According to PBEsol, Ca2Mg2AgAu3Zn2 (space group C2) has a near-Fermi-level density of states (DOS, window half-width ≈ 0.2 eV) of 0.413 states/eV per atom. At the BEEF-vdW level, TlMnOSe (space group P4/nmm) shows a near-Fermi-level density of states (DOS, window half-width ≈ 0.2 eV) of 0.509 states/eV per atom, a spin polarisation near the Fermi level of 79.07 % and a maximum local spin moment of 3.943 μB. According to PBEsol, InGa3As3Sb (space group R3m) has a near-Fermi-level density of states (DOS, window half-width ≈ 0.2 eV) of 0.093 states/eV per atom. According to LDA, Ti4SnSiC2 (space group P-6m2) (+1% [11-20] uniaxial strain, lateral dimensions fixed) has a near-Fermi-level density of states (DOS, window half-width ≈ 0.2 eV) of 0.418 states/eV per atom.